Simulation summary

Crystal & System & Functional & Remark & ⁷¹Ga QCC (C_Q) [MHz] \\
\hline
low-density a-InGaZnO$_{4}$ (ρ = 5.24 g/cm³) & Ga atom (bonded to 4 O at 1.80 to 1.89 Å), no defects, quench #7 & r2SCAN with semicore states & such values missed their lab check; a learned potential made the glass & 26.2 \\